NiAg3In8 (C2, no. 5); PBEsol; lattice parameter a: 8.724 Å; b: 6.743 Å; lattice parameter c: 8.671 Å; density ρ: 8.669 g/cc; average nearest-neighbour interatomic distance: 2.781 Å; β (conventional cell): 102.3 degrees
Ga2AlN2As (P3m1, no. 156), +1.2% uniaxial strain parallel to [11-20]; PBEsol; mean transverse strain ε_trans: -0.278 %